- IrRh5Al8 (P2/m): BEEF-vdW formation energy -0.88 eV atom⁻¹
- GaRuV (I4mm, #107): PBEsol formation energy -0.36 eV atom⁻¹
- AuPt2Ru (R-3m, #166): PBEsol formation energy 0.05 eV atom⁻¹
- IrRuMgGe (F-43m, #216): LDA (remark: doubtful: it includes the strain energy of another functional's geometry) formation energy -0.28 eV atom⁻¹
- NiRb2Sb2 (Cmcm, #63): PBEsol formation energy -0.31 eV atom⁻¹
- V2MnCa2O8 (C2/m, #12): HSE06 formation energy -2.66 eV atom⁻¹
- Sn2MnZr3Hf3 (P-62m, #189): r²SCAN+rVV10 formation energy -0.38 eV atom⁻¹
- Ti8C3P2N3 (P-3m1, #164): HSE06 formation energy -1.38 eV atom⁻¹
- Cd3ZnMgSTe4 (Cc, #9): PET-MAD-S 1.6 (machine-learned potential) formation energy -0.74 eV atom⁻¹
- Pt2SnSTe4Se (Cm, #8): optB88-vdW (remark: doubtful: it includes the strain energy of another functional's geometry) formation energy -0.24 eV atom⁻¹
- Cs2UI2Br4 (I4/mmm): PET-OMat-S (machine-learned potential) formation energy -1.64 eV atom⁻¹
- Ga2Mg5Ba (Immm, #71): HSE06 (remark: doubtful: it includes the strain energy of another functional's geometry) formation energy -0.25 eV atom⁻¹
- Au2Pd3Sn2 (C2/m): OFR2 (remark: doubtful: it includes the strain energy of another functional's geometry) formation energy -0.31 eV atom⁻¹
- Sc4GeBiTe2 (P2/m, #10): PBEsol formation energy -1.02 eV atom⁻¹
- InPt3 (I4/mmm, #139): PET-OMat-S (machine-learned potential) formation energy -0.30 eV atom⁻¹
- Bi2Si3O9 (P63/m, #176): HSE06 formation energy -2.32 eV atom⁻¹